Computed values

monoclinic YBiS$_3$ in #12 was studied in r²SCAN, where its calculated minimum vertical gap between the valence and conduction bands equals 2.31 eV.

monoclinic ZnTiSb$_2$O$_6$ in #13 was studied in r2SCAN+rVV10, where its ρ$_{calc}$ equals 5.61 g/cc, its ΔE vs. competing phases equals 33 meV per atom and its cohesion energy equals 4.97 eV atom⁻¹.